Calculated properties

formula	space group	system	method	remark	result
Sc3AgIn2	P4/mmm	-	DFT (LDA)	doubtful: it includes the strain energy of another functional's geometry	formation energy -0.5 eV atom⁻¹
YNiCuSi2	I-4m2	neutral vacancy on the Si sublattice (VSi), pure-element reservoirs, 25-atom supercell	DFT-HSE06	doubtful: it includes the strain energy of another functional's geometry	E_f 2.8 eV
BiSb2As5Te6	Pm	-	SCAN+rVV10	doubtful: it relaxed to a cell whose proportions differ from the given one's by over 8%	volume per atom 28 A^3/atom
Cu3Au-type Ni3In	-	Ga substitutional on In (GaIn), 1/8 substitution	DFT (LDA)	-	DOS within ~0.4 eV of EF 1.214 states/eV per atom; spin polarization around the Fermi energy -19.78 %; net spin magnetization integrated over the cell 4.606 μB; largest local spin magnetic moment μ_spin 0.219 μB
Mn3Si(100) surface	Pmmn	thickness t = 4.1 Å	DFT-HSE06	doubtful	work function 4.4 eV
CoC4N2H4Cl2	-	As substituting for C in a sheet, 1 in 8	r2SCAN+rVV10	doubtful	calculated largest gap near EF 0.415 eV
Hf5NbPd4Al6	Amm2	-	DFT-PBEsol	doubtful: the cell and its end members may not have kept one structure	ΔE_mix vs. P-62m Hf3Pd2Al3 and P-62m Nb3Pd2Al3 4.958 meV/atom
Ag14SnGe	Amm2	neutral Ag vacancy (site 5 of 7), 32-atom cell	DFT-PBEsol	-	DOS within ~0.4 eV of EF 0.304 states/eV per atom
MgCN2	I-42d	-	DFT-r2SCAN	doubtful	mh* (harmonic average over directions) 4.101 m₀
Ta4NbV3C4	P3m1	neutral C self-interstitial (C(i)), pure-element reservoirs, 48-atom supercell	r2SCAN+SOC	-	E_f -0.6 eV
InAlTeS2	Cm	-	r2SCAN+D3(BJ)-ATM	-	volume per atom 26 A^3/atom
CaEuPBr	P2/m	-	MS-PBEl	-	largest local spin magnetic moment μ_spin 6.599 μB